Computed values

With r²SCAN, we obtain for K₉Y₄Sb₇ (space group R3m) a magnetic moment per atom of 0.0 μB per atom.
Calculations on Gd2NbPt5Se (space group P4/nmm) with r²SCAN yield a magnetic moment per atom of 0.0 μB per atom.
Calculations on Na₂SrCdAs₂ (space group Pmc2₁) with r²SCAN+rVV10 yield a magnetic moment per atom of 0.0 μB per atom.
With r²SCAN+U, we obtain for Na2OsVO6 (space group R3) (remark: the magnetic order is undecided) a magnetic moment per atom of 0.3 μB per atom.
With r²SCAN+rVV10, we obtain for K₃NaMnO₃I₂ (space group C2/m) a magnetic moment per atom of 0.0 μB per atom.
Calculations on SrBi₂O₄ (space group I4/mmm) with r²SCAN+rVV10 yield a magnetic moment per atom of 0.0 μB per atom.
With r²SCAN, we obtain for LiSr2ReO6 (space group P21/c) a magnetic moment per atom of 0.0 μB per atom.
Calculations on BiHgO₂Cl (space group Pnma) with r²SCAN+rVV10 yield a magnetic moment per atom of 0.0 μB per atom.
Calculations on PdBeAs (space group F4̄3m) with r²SCAN yield a magnetic moment per atom of 0.0 μB per atom.
Calculations on Ba₂SmMoO₆ (space group Fm3̄m) with GGA-PBE (remark: 4f moments left out) yield a magnetic moment per atom of 0.0 μB per atom.
With r²SCAN, we obtain for Tl2BaF8 (space group C2/m) a magnetic moment per atom of 0.0 μB per atom.
With r²SCAN+rVV10, we obtain for RbSiF₅ (space group P4/mmm) a magnetic moment per atom of 0.0 μB per atom.
With r²SCAN, we obtain for V₄W₃Ir₅ (space group P4/mmm) a magnetic moment per atom of 0.2 μB per atom.
Calculations on lithium boron nitride (space group P2₁/c) with r²SCANh yield a magnetic moment per atom of 0.0 μB per atom.
Calculations on NaTlS2 (space group I4/mcm) with r²SCAN yield a magnetic moment per atom of 0.0 μB per atom.
Calculations on CsGaTe₃ (space group P2₁/c) with r²SCAN+rVV10 yield a magnetic moment per atom of 0.0 μB per atom.
Calculations on EuCr₂SiB₅ (space group Imm2) with GGA-PBE yield a magnetic moment per atom of 0.0 μB per atom.
Calculations on BaCdTl (space group P-62m) with r²SCAN yield a magnetic moment per atom of 0.0 μB per atom.
With r²SCAN+U, we obtain for Ra₂FeRuO₆ (space group P6̄m2) a magnetic moment per atom of 0.0 μB per atom.
With r²SCAN+rVV10, we obtain for LiMnScSe3 (space group P6322) a magnetic moment per atom of 0.0 μB per atom.
With r²SCAN, we obtain for CuMnFeTe₃ (space group Cc) a magnetic moment per atom of 0.0 μB per atom.
With r²SCAN, we obtain for Ce₂Ni₃RuAl₂ (space group P3m1) a magnetic moment per atom of 0.0 μB per atom.
Calculations on ScNiSn (space group Pnma) with r²SCAN yield a magnetic moment per atom of 0.0 μB per atom.
Calculations on Ac₂CuGa (space group Fm3̄m) with r²SCAN yield a magnetic moment per atom of 0.0 μB per atom.